{"formula": "trigonal IrZr3Hf3Sb2", "sg": "P31m, #157", "xc": "vdW-DF3-opt1", "electronic DOS in a window of about ±0.4 eV centered on the Fermi energy [states/eV per atom]": 0.776}
{"formula": "triclinic Nb2TiAs", "sg": "P1, #1", "case": "V_Ti (q = 0), 32-atom supercell", "xc": "r2SCAN", "electronic DOS in a window of about ±0.4 eV centered on the Fermi energy [states/eV per atom]": 0.771}
{"formula": "cubic Mo2VNb", "sg": "Fm-3m, #225", "xc": "AM05", "electronic DOS in a window of about ±0.4 eV centered on the Fermi energy [states/eV per atom]": 0.766}
{"formula": "RuCoAl", "sg": "F-43m", "case": "neutral Co vacancy, 24-atom cell", "xc": "r2SCAN", "electronic DOS in a window of about ±0.4 eV centered on the Fermi energy [states/eV per atom]": 0.650, "spin polarization P close to the Fermi level [%]": -38.93, "net μ_spin per cell [μB]": 20.17, "largest local spin magnetic moment μ_spin [μB]": 2.092}
{"formula": "Hf2Ta3Nb2C7", "sg": "R-3m", "case": "Mn substituting for Nb, 16.7% Mn", "xc": "r2SCAN", "electronic DOS in a window of about ±0.4 eV centered on the Fermi energy [states/eV per atom]": 0.291, "spin polarization P close to the Fermi level [%]": 8.62, "net μ_spin per cell [μB]": 3.05, "largest local spin magnetic moment μ_spin [μB]": 2.985}
{"formula": "Hf2NbC3", "sg": "P-3m1", "case": "Ti substituting for Hf, 1 in 8", "xc": "TM", "electronic DOS in a window of about ±0.4 eV centered on the Fermi energy [states/eV per atom]": 0.251}
{"formula": "AlB2-type vanadium diboride", "case": "Te_B, Te doping level: 6.25%", "xc": "LDA", "electronic DOS in a window of about ±0.4 eV centered on the Fermi energy [states/eV per atom]": 0.541}
{"formula": "alpha-tungsten diphosphide", "case": "Bi_P (6-fold site), substitution level 1/24", "xc": "HSE06", "electronic DOS in a window of about ±0.4 eV centered on the Fermi energy [states/eV per atom]": 0.220}
{"formula": "tetragonal HfTiCN", "sg": "P4mm, #99", "case": "B_C (site 1 of 3), substitution level 1/12", "xc": "PBEsol", "electronic DOS in a window of about ±0.4 eV centered on the Fermi energy [states/eV per atom]": 0.290}
{"formula": "hexagonal SnPtMg", "sg": "P-62m, #189", "case": "Al_Pt (next to 3 Mg and 6 Sn), substitution level 1/9", "xc": "r²SCAN+rVV10", "electronic DOS in a window of about ±0.4 eV centered on the Fermi energy [states/eV per atom]": 0.312}
{"formula": "cubic Hg3MnSe4", "sg": "P-43m, #215", "xc": "MVS", "electronic DOS in a window of about ±0.4 eV centered on the Fermi energy [states/eV per atom]": 0.008, "largest local spin magnetic moment μ_spin [μB]": 4.414}
{"formula": "monoclinic TiZr2Se3Te3", "sg": "Cm, #8", "xc": "HSE06+D3(BJ)", "electronic DOS in a window of about ±0.4 eV centered on the Fermi energy [states/eV per atom]": 0.162}
{"formula": "cubic Ir7Si", "sg": "Fm-3m, #225", "xc": "PBEsol", "electronic DOS in a window of about ±0.4 eV centered on the Fermi energy [states/eV per atom]": 0.806}
{"formula": "tetragonal Ni3Pt3Fe7Mn", "sg": "P4mm, #99", "xc": "r2SCAN", "electronic DOS in a window of about ±0.4 eV centered on the Fermi energy [states/eV per atom]": 0.662, "spin polarization P close to the Fermi level [%]": -53.19, "largest local spin magnetic moment μ_spin [μB]": 3.558}
{"formula": "orthorhombic W2Nb2Ge3Si5", "sg": "Pmm2, #25", "case": "Bi_Ge (site 2 of 3), substitution level 1/6", "xc": "rSCAN", "electronic DOS in a window of about ±0.4 eV centered on the Fermi energy [states/eV per atom]": 0.266}
{"formula": "orthorhombic Y4AsTe3", "sg": "Cmmm, #65", "case": "V_Te (q = 0) (site 2 of 2), 32-atom supercell", "xc": "r²SCAN+D3(BJ)-ATM+SOC", "electronic DOS in a window of about ±0.4 eV centered on the Fermi energy [states/eV per atom]": 0.480}
{"formula": "trigonal Al4Cu5Ni", "sg": "P3m1, #156", "case": "In_Al (site 2 of 4), In doping level: 25%", "xc": "HSE06", "electronic DOS in a window of about ±0.4 eV centered on the Fermi energy [states/eV per atom]": 0.265, "spin polarization P close to the Fermi level [%]": -7.04}
{"formula": "monoclinic Zn3AuCa", "sg": "C2/c, #15", "case": "Cd_Au, substitution level 1/6", "xc": "PBEsol", "electronic DOS in a window of about ±0.4 eV centered on the Fermi energy [states/eV per atom]": 0.440}
{"formula": "tetragonal SnRh2BaAs", "sg": "I4mm, #107", "case": "Sb_As, substitution level 1/5", "xc": "r2SCAN", "electronic DOS in a window of about ±0.4 eV centered on the Fermi energy [states/eV per atom]": 0.487}
{"formula": "Al2GeSe", "sg": "Pmmm", "xc": "TM", "electronic DOS in a window of about ±0.4 eV centered on the Fermi energy [states/eV per atom]": 0.239}
{"formula": "SrAu3Si2", "sg": "P-1", "case": "Ga substituting for Si (6-fold site), 1 in 8", "xc": "HSE06", "electronic DOS in a window of about ±0.4 eV centered on the Fermi energy [states/eV per atom]": 0.302}
{"formula": "CsCl-type CoSi", "sg": "Pm-3m", "xc": "OFR2", "electronic DOS in a window of about ±0.4 eV centered on the Fermi energy [states/eV per atom]": 0.597, "spin polarization P close to the Fermi level [%]": -56.34, "largest local spin magnetic moment μ_spin [μB]": 0.745}
{"formula": "monoclinic Al2CuYb", "sg": "C2/m, #12", "xc": "r2SCAN", "electronic DOS in a window of about ±0.4 eV centered on the Fermi energy [states/eV per atom]": 0.369}
{"formula": "tetragonal RuSrGe3", "sg": "I4mm, #107", "case": "Os_Ru, substitution level 1/5", "xc": "optB88-vdW", "electronic DOS in a window of about ±0.4 eV centered on the Fermi energy [states/eV per atom]": 0.546}